Computed values

## RuSnSbO6 (P42nm)
DFT (r2SCAN) results
Sn RMS displacement per axis at 0 K: 0.029 Å
Ru RMS displacement per axis at 0 K: 0.028 Å
Sb RMS displacement per axis at 0 K: 0.028 Å
O RMS displacement per axis at 0 K: 0.053 Å

## TlF (Pbcm), holes
r2SCAN+SOC results
Seebeck coefficient at 300 K and a carrier concentration of 1e+18 cm⁻³: 729 uV/K
Seebeck coefficient at 300 K and a carrier concentration of 1e+19 cm⁻³: 531 uV/K
Seebeck coefficient at 300 K and a carrier concentration of 1e+20 cm⁻³: 337 uV/K
Seebeck coefficient at 300 K and a carrier concentration of 1e+21 cm⁻³: 169 uV/K

## PtCu2Ho2Ba3O10 (C2/m)
r2SCAN and HSE06 results
highest polar longitudinal optical phonon frequency: 667 cm⁻¹

## ordered Sn0.25Ge0.75S (Pm), valence-band holes
HSE06+SOC results
maximum PF/τ at 300 K: 11 ×10¹⁰ W/(m K² s)
maximum PF/τ at 600 K: 29 ×10¹⁰ W/(m K² s)
maximum PF/τ at 900 K: 44 ×10¹⁰ W/(m K² s)